Simulation summary

crystal; symmetry; system; functional; calculated band gap [eV]
Rh2YB2C; I4/mmm, tetragonal; -; HISS+SOC; 0.00
PdPtSn4; P4/mmm; -; r2SCAN-L; 0.00
PdNiAuIn2; P3m1; -; HSE06; 0.00
InPdPtLa; -; (10-10) film, about 8 Å thick, with Y for the outermost La; HSE06; 0.00
SnInBa2As; P21/m, monoclinic; -; r²SCAN; 0.17
SnMn2S6; C2/m, monoclinic; -; HISS; 0.45
ordered Mg0.25Hg0.25Zn0.5Te0.5Se0.5; C2, monoclinic; -; GW (G0W0@r2SCAN); 2.01
AlBAs2; P-4m2, tetragonal; -; HSE06; 1.30
Rh5Sc6Ge; Immm, orthorhombic; -; r2SCAN+rVV10; 0.00
CaNi2In2; I4/mmm; (100) surface, 8.6 Å film; HISS; 0.00
Ge2Si7C3; Cm, monoclinic; -; HSE06; 0.00
Sr2Ag; I4/mcm; (101) surface, 13.2 Å film; HSE06; 0.00
HfSTe; P3m1; sheet, 2 layers; TM; 0.00
HfTi2Se6; P-31m; sheet, 1 layer; HSEsol; 0.46
AgCu2; I4/mmm; (110) surface, 9.6 Å film; mBEEF; 0.00
Sr2OsH6; Fm-3m; -; r²SCAN; 2.78